Computed values

With r2SCAN, we obtain for Li5AsSe4 (space group P21/m) a magnetic moment per atom of 0.00 Bohr magnetons per atom. Calculations on MnSeO4 (space group Cmcm) with PBE yield a magnetic moment per atom of 0.00 Bohr magnetons per atom. Calculations on Ca2Mn2O5 (space group Pbam) with r2SCAN yield a magnetic moment per atom of 0.00 Bohr magnetons per atom. With r2SCAN+U, we obtain for tetragonal CsCoO2 (space group I4122, no. 98) a magnetic moment per atom of 0.00 Bohr magnetons per atom. With HSE06, we obtain for KPrO2 (space group R-3m) (remark: 4f moments left out) a magnetic moment per atom of 0.00 Bohr magnetons per atom. Calculations on Cs2HgTe2 (space group I4/mmm) with PBE yield a magnetic moment per atom of 0.00 Bohr magnetons per atom. With HSE06, we obtain for monoclinic Ac3GaO6 (space group P21/c, no. 14) a magnetic moment per atom of 0.00 Bohr magnetons per atom. Calculations on ThPtGa (space group P-62m) with r2SCAN yield a magnetic moment per atom of 0.00 Bohr magnetons per atom. With r2SCAN, we obtain for monoclinic AgPbI3 (space group C2/m, no. 12) a magnetic moment per atom of 0.00 Bohr magnetons per atom. With r2SCAN, we obtain for AlPO4 tridymite (space group P63mc, no. 186) a magnetic moment per atom of 0.00 Bohr magnetons per atom. Calculations on orthorhombic Cs2CuSb (space group Cmme, no. 67) with HSEsol yield a magnetic moment per atom of 0.00 Bohr magnetons per atom. With rev-vdW-DF2, we obtain for hexagonal ScMoBe4 (space group P-6m2, no. 187) a magnetic moment per atom of 0.00 Bohr magnetons per atom. With HSE06+D3, we obtain for orthorhombic PbLu2Se4 (space group Cmc21, no. 36) a magnetic moment per atom of 0.00 Bohr magnetons per atom. Calculations on ZrBe2Si2 (space group I4/mmm) with r2SCAN yield a magnetic moment per atom of 0.00 Bohr magnetons per atom. Calculations on cubic Fe5Co8Si3 (space group Pm-3m, no. 221) with r2SCAN yield a magnetic moment per atom of 1.72 Bohr magnetons per atom. With r2SCAN, we obtain for cubic UCo3C (space group Pm-3m, no. 221) a magnetic moment per atom of 0.25 Bohr magnetons per atom. Calculations on rhombohedral MnCrO3 (space group R3, no. 146) with r2SCAN+U yield a magnetic moment per atom of 0.40 Bohr magnetons per atom. Calculations on Ac2Ti3Si2O13 (space group Pm) with r2SCAN yield a magnetic moment per atom of 0.00 Bohr magnetons per atom. Calculations on cubic Li4VF7 (space group F-43m, no. 216) with r2SCAN+U (remark: the magnetic order is undecided) yield a magnetic moment per atom of 0.17 Bohr magnetons per atom. Calculations on BePO2F3 (space group I212121) with PBE yield a magnetic moment per atom of 0.00 Bohr magnetons per atom. With r2SCAN, we obtain for orthorhombic YbNiB4 (space group Pbam, no. 55) a magnetic moment per atom of 0.00 Bohr magnetons per atom. With PBE, we obtain for ThFe2P2 (space group I4/mmm) a magnetic moment per atom of 0.00 Bohr magnetons per atom. With r2SCAN, we obtain for orthorhombic CsTiF5 (space group Immm, no. 71) a magnetic moment per atom of 0.00 Bohr magnetons per atom. Calculations on Th3Mn2Co2Si4 (space group I4mm) with r2SCAN yield a magnetic moment per atom of 0.25 Bohr magnetons per atom.